Computed values

Al; RPBE (remark: not checked against measurements); electron-phonon coupling constant λ: 0.443; transport electron-phonon coupling constant λ_tr: 0.362; logarithmic average phonon energy ω_log: 23.8 meV [observed: electron–phonon coupling constant 0.4]
gas-phase reaction Si(NEt2)4 + H2S → Si(NEt2)3(SH) + HNEt2; r2SCAN-D4//PBE0-D3(BJ) (remark: not checked against measurements; the barrier from the reactants' complex may be much higher); activation enthalpy at 298 K (one step, from separated reactants): 171.7 kJ/mol
Si(100)-(2×1) with one NH2 and one H on each dimer (NH2 all on the same side of the row) and adsorbed H2O2, not dissociated, surface concentration 0.85E14 cm-2; r2SCAN+rVV10 (remark: at best metastable, as a reacted form is lower in r2SCAN+rVV10); deformation energy of the surface: 0.12 eV; deformation energy of the adsorbate: 0.03 eV; interaction energy of the deformed adsorbate and surface: -0.81 eV; nonlocal dispersion term of the adsorption energy: -0.15 eV; zero-point energy change on adsorption: 0.05 eV; highest harmonic wavenumber of the adsorbate: 3644 cm-1
amorphous ternary oxide containing gallium and zinc in a mole ratio of 1 to 1, O atom (bonded to 3 Ga; 3.68 Å from the defect) at an O vacancy holding two H (charge +2; as one H on metal and a hydroxyl; the missing O was bonded to 2 Ga and 2 Zn; nearest metals Ga at 1.8 Å, Zn at 2.6 Å, Zn at 2.9 Å, Ga at 3.0 Å and Zn at 3.1 Å); r²SCAN (remark: such values missed their lab check; a learned potential made the glass); quadrupole coupling C_Q of ¹⁷O: 5.53 MHz; field-gradient asymmetry η: 0.60
corundum (Al2O3), aluminum-site manganese, charge state -1, 5 unpaired electrons, free-carrier scattering neglected, defect concentration 1 × 10²⁰ cm⁻³; PBEsol (partly with r2SCAN force constants) + T-matrix and Boltzmann transport (remark: the same calculation in r2SCAN missed its lab check on dopants that give free carriers; leaves out scattering by the defect's spin or reorientation); mean phonon-defect scattering rate from the mass change alone (2 THz): 0.096 ns⁻¹; mean phonon-defect scattering rate from the mass change alone (3 THz): 0.60 ns⁻¹; mean phonon-defect scattering rate from the mass change alone (4 THz): 2.7 ns⁻¹; mean phonon-defect scattering rate from the mass change alone (6 THz): 45 ns⁻¹; mean phonon-defect scattering rate from the mass change alone (8 THz): 65 ns⁻¹; mean phonon-defect scattering rate from the mass change alone (12 THz): 30 ns⁻¹
SiI3OCH3* → CH3O* + SiI3* on Si-terminated TaSi2(10-12); r2SCAN+rVV10//rev-vdW-DF2 (remark: not checked against measurements); reaction energy (each species adsorbed separately): -1.26 eV
single Ta-for-Ni substitution in the outermost atomic layer of the Ni-terminated (100) facet of δ-Ni2Si, lattice parameters b < a < c; rev-vdW-DF2 (remark: this method missed its lab check on pure metals; run without spin, though it may be magnetic; reference state: run without spin, though it may be magnetic); segregation energy (from the like site 4.4 Å deep, negative if this site is favored): 0.55 eV
BiSbTe3 [P2/m], bismuth-site hafnium, atomically ordered alloy; DD-RSH-CAM; distance from the Hf atom to its nearest neighbour, Te (charge +1): 2.91 Å; displacement of the Hf atom from the lattice site (charge +1): 0.24 Å
RuAl [Pm-3m], interstitial phosphorus, ground-state configuration, P adjacent to 2 Al and 4 Ru, P2 gas as the P reservoir; RPBE on rescaled r2SCAN geometries (remark: not checked against measurements); solution energy (without zero-point energy): 2.00 eV; solution energy (with zero-point energy from r2SCAN): 2.07 eV
reaction NiCp(NO)* → Ni(NO)* + (Cp)* on Ni/Si-terminated NiSi(111); harmonic transition-state theory on r2SCAN+rVV10//rev-vdW-DF2 (remark: the same calculation in rev-vdW-DF2 missed its lab check on barriers; DFT didn't follow the whole path); log10 of the forward rate constant in s⁻¹ (200 °C): -0.2; log10 of the forward rate constant in s⁻¹ (300 °C): 2.0; log10 of the forward rate constant in s⁻¹ (400 °C): 3.6; log10 of the backward rate constant in s⁻¹ (300 °C, per site at unit coverages): -2.4; log10 of the reaction probability per collision from the gas (300 °C): 0.0
gaseous BiMe3, name: trimethylbismuth; ωB97X-D3(BJ); zero-point energy: 2.948 eV
adatom of O on free-standing pentagonal monolayer PdS2; r2SCAN+rVV10 (remark: not checked against measurements); binding energy of the free neutral atom to the sheet (positive if bound): 3.90 eV
the Σ9 (221)[1-10] symmetric tilt grain boundary in CsCl-type NiAl, pulled along its normal at 0 K with the lateral lattice held, 56-site bicrystal 4.0 Å across at its narrowest with boundaries 14 Å apart, 450 eV cutoff, strain counted from the clean bicrystal's length, tension positive; PBEsol (remark: a lower structure of the boundary may exist; not fully relaxed); normal stress (at 23.25% strain): 15.2 GPa; normal stress (at 24% strain): 14.8 GPa
amorphous In-Ga-Zn oxide (In:Ga:Zn = 3:1:2), Ga atom (neighbours O at 1.87, 1.90, 1.93, 1.95 and 2.11 Å; nearest metal Zn at 3.03 Å), defect-free, quenched sample 1; HSE06 ΔSCF on r2SCAN geometries (remark: not checked against measurements; a learned potential made the glass); core-level Ga 2p binding-energy shift (relative to its element's mean in the defect-free film): -0.23 eV
wz-AlN with a cation-site Sb concentration of 33.3%, zero stress, one Al32Sb16N48 special quasirandom structure (SQS), single-domain; r²SCAN (remark: not checked against measurements; the gap is narrow, which makes responses unsure; functionals disagree widely); piezoelectric constant e33: 0.69 C/m²
the aqueous cleavage of the Si-Si bond of Si(SiH3)2(OH)-SiH3 (a cluster model of silicon) by HO2⁻ (keeping its O-O bond), 3 further explicit waters, etchant at 1 mol/L, associative path; ωB97M-V/SMD//B3LYP-D4 (remark: this method missed its lab check); Gibbs energy of the product complex relative to the separated reactants (25 °C): -85.1 kJ/mol
[Zn(NH3)6]2+ cation in aqueous media, singlet state, octahedral geometry; ωB97M-V/SMD//B3LYP-D4 with 12 explicit outer waters; total intrinsic atomic orbital charge on the outer waters: 0.15 e
amorphous SiO2 with a surface OH density of 4.1 nm⁻², etch step (*O)Si(OH)3 + HCOOH(g) → *OH + Si(OCHO)(OH)3(g) (HCOOH breaking the last Si-O back bond; once the site has reacted with 2 H2O), initial d(Si-O) = 1.61, 1.61, 1.63, 1.65 Å at the reacting Si, 1.63 Å bond broken, cell area 1.45 nm²; HSE06-D3(BJ)//r2SCAN+rVV10 with a CCSD(T) cluster correction (remark: not checked against measurements; one patch of a glass that a learned potential made; one site of one small amorphous model; the surface is metastable, as it has a lower form); adsorption energy before reaction (negative if bound): -0.93 eV; reaction energy (from the separated reactants to the separated products): 0.85 eV; reaction energy (from the separated reactants to the adsorbed products, before desorption): -0.42 eV; desorption energy of the gaseous product: 1.27 eV
the reaction Ti(NH3)Br4* → Ti(NH3)Br3* + Br* on N/Ti-terminated TiN(100); harmonic transition-state theory on RPBE//rev-vdW-DF2 (remark: a lower minimum than the products' lies just after the saddle); log10 of the backward rate constant in s⁻¹ (300 °C, per site at unit coverages): 10.2
2-atom ruthenium cluster supported on monolayer PtSe2 in the 1T phase, lowest-energy isomer identified, without surface reaction; r2SCAN+rVV10 (remark: this method missed its lab check; rests on an intact structure that is metastable against reacting with the surface; its magnetic state differs between methods); binding energy per atom against isolated adatoms (positive if bound): 0.06 eV; energy to detach one atom as an isolated adatom: 0.12 eV; energy per atom relative to the bulk metal: 3.58 eV; binding energy per atom against free atoms (positive if bound): 3.09 eV
amorphous ternary oxide containing indium and zinc in a mole ratio of 1 to 1, O atom (neighbours Zn at 1.90 Å (which has 4 O), Zn at 2.04 Å (4 O), In at 2.11 Å (6 O), In at 2.21 Å (6 O)), quenched structure 1, no defects; LAK ΔSCF on r2SCAN geometries (remark: not checked against measurements; a learned potential made the glass); core-level O 1s binding-energy shift (relative to its element's mean in the defect-free film): -0.04 eV
cation-codoped polar orthorhombic ZrO2 containing Sc (6.25% of cation sites) and Nb (6.25% of cation sites), cell relaxed to zero stress, single Zr28Sc2Nb2O64 SQS, all units switched together through Pbcm, oxygen penetrating the cation planes; r2SCAN+rVV10; volume per cation site (at the transition state): 32.83 Å³; calculated band gap (at the transition state): 3.73 eV
amorphous indium gallium zinc oxide with an atomic ratio of In:Ga:Zn = 3:2:1, O atom (bonded to 1 In and 3 Ga; to 1 In and 2 Ga without the defect; 3.09 Å from the defect) at interstitial H (charge -1; as H on metal; nearest metals Ga at 1.6 Å, In at 2.5 Å, In at 2.7 Å, Ga at 3.2 Å and Ga at 3.3 Å); LAK on r2SCAN geometries (remark: such values missed their lab check; a learned potential made the glass; usually not the lowest form at this charge; includes a lasting rearrangement of the glass); quadrupole coupling C_Q of ¹⁷O: -2.73 MHz
CH2CH2OH(ads) → CH2CHOH(ads) + H(ads) on the Ni(111) surface; harmonic transition-state theory on r2SCAN+rVV10//rev-vdW-DF2 (remark: the same calculation in rev-vdW-DF2 missed its lab check on barriers); log10 of the forward rate constant in s⁻¹ (200 °C): 10.6; log10 of the forward rate constant in s⁻¹ (300 °C): 11.0; log10 of the forward rate constant in s⁻¹ (400 °C): 11.3; log10 of the backward rate constant in s⁻¹ (300 °C, per site at unit coverages): 7.2
NH2NH* → NH2* + NH* on Ir(111); RPBE//rev-vdW-DF2 (remark: not checked against measurements); reaction energy (each species adsorbed separately): -1.03 eV
YPd2Ga [Pnma], r²SCAN geometry, cell setting with c < b < a; LAK; mean Fermi velocity: 4.30 ×10⁵ m/s
oxidation of the Ge-Si bond in the SiGe cluster model GeH(SiH3)(OH)-SiH3 by aqueous peracetic acid, explicit solvation by 3 extra waters, 1 molar etchant, oxidation in more than one elementary step; ωB97M-V/SMD//B3LYP-D4 (remark: this method missed its lab check); Gibbs energy of the reactant complex relative to the separated reactants (25 °C): 17.4 kJ/mol; Gibbs energy of the first transition state relative to the separated reactants (Si-O forms, 25 °C): 76.2 kJ/mol; Gibbs energy of the intermediate relative to the separated reactants (with the bond whole, 25 °C): 57.5 kJ/mol; Gibbs energy of the second transition state relative to the separated reactants (Ge-O forms, Ge-Si breaks, O-O breaks and 2 H transfers, 25 °C): 74.1 kJ/mol; Gibbs energy of the product complex relative to the separated reactants (25 °C): -432.6 kJ/mol
the gas-phase reaction TiCp(OMe)3 + H2O → TiCp(OH)(OMe)2 + MeOH; CCSD(T)//PBE0-D3(BJ) (remark: not checked against measurements); reaction enthalpy at 298 K: 13.3 kJ/mol
otherwise H-covered Ge(001)-2×1, reaction H* + Cl* → HCl(g) (recombinative desorption) at the two atoms of one dimer (Ge-H and Sn-Cl), 2.56 nm² cell; r2SCAN+rVV10; H-Cl distance at the transition state (a bond that the reaction forms): 1.45 Å; Ge-H distance at the transition state (a bond that the reaction breaks): 2.03 Å; Sn-Cl distance at the transition state (a bond that the reaction breaks): 2.80 Å; lower bound on the transition state's imaginary frequency: 179 cm-1
ZnO, zinc-site vanadium, charge +2, spin 1/2, about Cs symmetry, nucleus: O with 1 V at 1.82 Å and 3 Zn at 2.10 Å, 1.82 Å from the atom with the most spin; r2SCAN on HSE06 geometries; quadrupole coupling eQVzz/h of ¹⁷O: 1.28 MHz; net spin on the atom (in its Voronoi cell): 0.016 electrons
fluorinated bixbyite In2O3(111), with 3.4 F per nm², reaction InI* + 2 F* → In vacancy + InF2I(g) at a top In atom (originally bonded to 3 O and 3 F), 1.78 nm² cell; rev-vdW-DF2//r2SCAN+rVV10 (remark: not checked against measurements); desorption energy of the etch product: 5.12 eV
parkerite (Ni3Bi2S2), r²SCAN geometry, cell setting with c < b < a; HSE06; mean Fermi velocity: 8.22 ×10⁵ m/s